Simulation summary

Q: What does HSE give for a TiRuIrAl(110) slab [#216] (thickness t = 10.7 Å) (remark: doubtful: it includes the strain energy of another functional's geometry)?
A: The surface energy is 3.09 J/m2.

Q: What does GGA-PBEsol give for the (001) surface of Ti4SnTe8 [F-43m] (11.2 Å film)?
A: The mean nearest-neighbour distance is 2.726 Å, the geometric slab thickness excluding atomic radii is 8.987 Å and the shortest interatomic contact is 2.621 Å.

Q: What does r²SCAN give for PtNiCu2Al6 [#8]?
A: The a-axis length is 12.23 Å, the unit-cell parameter b is 4.138 Å and the c is 7.180 Å.

Q: What does LDA give for the point defect Cu_Cd (site 2 of 2) in Cd2Zn3Te5 [#8] (substituted fraction x = 1/6) (remark: doubtful: it includes the strain energy of another functional's geometry)?
A: The ΔE_sub is 1.00 eV.